Simulation summary

compound, symmetry, system, theory, result
pyrite-type GeN2, -, "(0 0 1) surface plane, film 4.7 angstroms in thickness", DFT-PBEsol, electron affinity 4.06 eV
Mg2Ni9V, "P4/mmm, #123", -, DFT-PBEsol, largest spin moment on one atom 0.430 μB